Pd2Sc3(100) surface (P4/mbm, no. 127), 10.9 Å slab; BLYP; work function φ 2.66 eV
InCu3Ag2(010) surface (Cm, no. 8), 6.1 Å slab; r2SCAN; work function φ 4.22 eV
In2Au3Sb(010) surface (Cmcm, no. 63), 11.1 Å slab; r2SCAN+SOC; work function φ 4.31 eV
Zr4TiZn5 (P4/mmm), (110) surface, 6.9 Å film; HSE06; work function φ 4.25 eV
AlCu4Y5(110) surface (P4/mmm, no. 123), 4.9 Å slab; PBEsol; work function φ 3.17 eV
Al6CuNi2Rh3(001) surface (C2/m, no. 12), 12.4 Å slab; HSE06; work function φ 4.87 eV
ScHfGe4 (Amm2), (110) surface, 8.0 Å film; vdW-DF3-opt2; work function φ 4.42 eV
Al3Ti4(0001) surface (P6_3/m, no. 176), 4.5 Å slab; HSE06; work function φ 4.32 eV
TaNb8, (100) film, about 10 Å thick, with Hf for the outermost Nb; PBEsol; work function φ 3.47 eV
Pd2ZrLa, (110) surface slab, about 7 Å thick, orientation given in the ordered crystal's axes, with scandium in place of the outermost lanthanum; BLYP; work function φ 2.81 eV
RuMnSe2 (P-4m2, no. 115), 2D sheet, layer count 2; r2SCAN+D3(BJ) (remark: doubtful); work function φ 4.49 eV
Al4GaAg2(11-20) surface (R-3m, no. 166), 4.5 Å slab; MS-PBEl; work function φ 4.19 eV
Al4Cu3Ir4Mo(100) surface (C2, no. 5), 8.1 Å slab; PBEsol; work function φ 4.80 eV
CaPd4In2, (100) film, about 8 Å thick (on the ordered crystal's own axes); LDA; work function φ 4.41 eV
Hf2TaTe6 (C2/m), sheet, 1 layer; r2SCAN+D3(BJ); work function φ 4.63 eV
Nb8Ru, (101) film, about 9 Å thick ({310} on the underlying cubic axes), with Ta for the outermost Nb; PBEsol; work function φ 3.88 eV
CuIrO4(110) surface (I4_1md, no. 109), 4.4 Å slab; r2SCAN; work function φ 7.14 eV
Au8Pt(001) surface (I4/mmm, no. 139), 4.1 Å slab; r2SCAN; work function φ 5.41 eV
Sn6AgAu2Pd3(100) surface (C2/m, no. 12), 19.8 Å slab; r2SCAN; work function φ 4.46 eV
La2C2O(010) surface (C2/c, no. 15), 6.4 Å slab; HSE12s; work function φ 1.95 eV
LaRuPdSi2 (I-4m2), (100) surface, 6.2 Å film; r2SCAN; work function φ 3.82 eV
CuTaTi(100) surface (P4/nmm, no. 129), 6.4 Å slab; HSE06; work function φ 3.56 eV
Co3Hf2Sc2(0001) surface (R-3m, no. 166), 14.0 Å slab; r2SCAN; work function φ 2.94 eV
AlNiP(110) surface (F-43m, no. 216), 11.5 Å slab; r2SCAN; work function φ 4.40 eV
Ga8Pt6Si(10-11) surface (R-3, no. 148), 11.7 Å slab; r2SCAN; work function φ 4.74 eV
Co2Mo(001) surface (Cmcm, no. 63), 6.1 Å slab; HSE06 (remark: doubtful); work function φ 4.71 eV
RuCuAl4, (100) film, about 12 Å thick, with Ni for the outermost Al; HSE06; work function φ 4.62 eV
La8PdSn2 (C2/m), (001) surface, 19.3 Å film; PBEsol; work function φ 3.07 eV
Sc5GeTe5(100) surface (C2/m, no. 12), 12.1 Å slab; HSE06; work function φ 3.88 eV
Pd3Rh2, (0001) surface slab, approx. thickness: 11 Å, orientation: {111} (parent cubic basis), substitution: Co for outermost Rh; MS1 (remark: doubtful: the cell isn't fully relaxed); work function φ 4.81 eV
Zr8C3N2 (C2/m), (110) surface, 11.1 Å film; LDA; work function φ 2.59 eV
Ni3Pd3Ge2Si(10-10) surface (P-62m, no. 189), 5.4 Å slab; r2SCAN+rVV10; work function φ 4.70 eV